According to PBE, Ti2Si3C5 (space group R3m) (using the Zr2Si3C5 cell parameters) has a me* of 0.84 m_e.

At the LDA level, W2S3Se (space group P-3m1) (+1.2% isotropic strain within the (0001) plane) shows a calculated minimum direct band gap of 1.510 eV.